DFT results

Formula & Case & Functional & Remark & Intensity-weighted average harmonic wavenumber [cm-1] \\
\hline
hydroxylated (101) face of α-cristobalite SiO$_{2}$ with 4.9 OH nm⁻² present as single silanols & band of the bend of CH bonded to two C and Ru (mixed with the C-C stretch of CH bonded to two C and Ru; the highest in wavenumber of 6 such; 2 modes per cell) at the reacting site before the step O-Ru(C5H5)(CO)2* + H2O → O-Ru(OH)(CO)2* + CpH (earlier: RuCpEt(CO)2 binds at O-H and loses Et as C2H6), cell area 1.6 nm² & GGA-PBEsol & such values missed their lab check in r2SCAN+rVV10 & 1408 \\